Calculated properties

r²SCAN predicts that orthorhombic MoReIr2 in Pmm2, orthorhombic has a calculated density of 19.10 g/cm3, an energy above the lowest-energy combination of other phases of -27 meV atom⁻¹, a cohesive energy of 7.21 eV per atom and a DOS at the Fermi level of 0.45 per eV per atom.

r²SCAN predicts that monoclinic Ca2MgTaO5F in Pc, monoclinic has a calculated density of 5.32 g/cm3, an energy above the lowest-energy combination of other phases of 30 meV atom⁻¹ and a cohesive energy of 6.25 eV per atom.

r²SCAN gives monoclinic Hf4V2O13 in C2/c, monoclinic a calculated density of 7.98 g/cm3, an energy above the lowest-energy combination of other phases of 61 meV atom⁻¹ and a cohesive energy of 7.05 eV per atom.

r²SCAN+U gives monoclinic Bi6Mg16O25 in C2/m, monoclinic a calculated density of 6.06 g/cm3.